## interstitial H near the interface of amorphous Al2O3 on amorphous SiO2, 2.1 Å into the amorphous Al2O3 from interface 1, bonded to 1 O at charge +1, bonded to 2 Al at charge -1
HISS results
remark: one site in one model; its depth differs with its charge; the same calculation in HSE06 missed its lab check
Et − Ev (+1/-1), a-Al₂O₃: 4.12 eV